At the r2SCAN+rVV10 with HSE06 band edges level, F-43m CdTe(110) on Fm-3m SrO(100) shows a valence offset (film less substrate) of 1.06 eV and a conduction offset (film less substrate) of -2.42 eV.